First-principles data

Formula & Space group & System & Method & Calculated E$_{gap}$ [eV] \\
\hline
Cs2UI4Br2 & I4/mmm & - & TPSSh & 1.65 \\
tetragonal Cu$_3$In & I4/mmm, #139 & (100) surface, 9.5 Å thick & hybrid DFT (HSE06) & 0.00 \\